DFT results

crystal	symmetry	system	method	remark	result	experiment
TiVMo2O6	R3, #146	-	PBEsol	doubtful: it relaxed to a cell whose proportions differ from the given one's by over 8%	C44 11.60 GPa; largest single-site spin moment (m_max) 0.887 Bohr magnetons	-
AlScO3	P2_1/m, #11	-	GW (G0W0 from r2SCAN)	-	theoretical E_gap 7.03 eV	-
HfAu	P4/nmm, #129	-	PET-OMat-S (machine-learned potential)	-	formation energy from the elements -0.58 eV/atom	-
Mg2Cd2ZnTe5	R3m, #160	+2.25% shear deformation between [0001] and [1-100]	PBEsol	without LO-TO splitting	ω_max(Γ) 276 cm^-1	-
yttrium monosilicide	P2_1/m, #11	-	r²SCAN	-	N(E) within ~0.4 eV of E_F 0.491 states/eV per atom	-
Ag5Al	P4/mmm	at 1.5 GPa	MS-B86bl	-	N(E) within ~0.2 eV of E_F 0.283 states/eV per atom	-
Ti2NiAu	P4mm, #99	-	r²SCAN	-	phonon-induced electrical resistivity parallel to the basal plane at 300 K 20.80 μΩ·cm; c-axis electron-phonon resistivity at 300 K 37.44 μΩ·cm; electron-phonon coupling constant λ 0.303; electron mean free path λ (300 K) 5.818 nm	-
Sr2AlAsO6	Fm-3m, #225	-	r2SCAN+D3(BJ)-ATM	without LO-TO splitting	ω_max(Γ) 807 cm^-1	-
GaAl4P3As2	R3m, #160	-	evGW0@r2SCAN	-	theoretical minimum vertical band gap 2.900 eV	-
YIn3O6	R3, #146	-	PBEsol	-	volume 13.1 Å³ per atom	-
Pb4SnTe5	Immm, #71	-	rev-vdW-DF2	-	theoretical E_gap 0.53 eV	Pb0.8Sn0.2Te (alloy, Fm-3m): band gap 0.21 eV (300 K, p-type, electrolyte contact, near-surface region, capacitance-voltage extrapolation)
HfZrPt2Ga4	Amm2	-	r²SCAN	-	N(E) within ~0.4 eV of E_F 0.359 states/eV per atom; maximum zone-centre vibrational frequency of the computational cell 249.0 cm^-1; ΔH_mix relative to ZrPtGa2 (Cmcm) and HfPtGa2 (Cmcm) -0.434 meV/atom	-
Zr2PdAs3	P-4m2, #115	-	BEEF-vdW	-	N(E) within ~0.4 eV of E_F 0.459 states/eV per atom	-
Mn3Pb	P6_3/mmc, #194	-	PBEsol	-	net spin moment 1.21 Bohr magnetons per atom	-
Pb2Ge2SeTe3	R-3m	-	PBEsol	-	C44 54.57 GPa; ν_H 0.225; longitudinal wave velocity of the polycrystalline aggregate 3.599 km s⁻¹; v_t (polycrystal) 2.144 km s⁻¹; θ_D from elastic constants 232.3 K	-
Ti8Fe2ZnCd	I4/mmm, #139	-	MS-PBEl	-	formation energy from the elements -0.20 eV/atom	-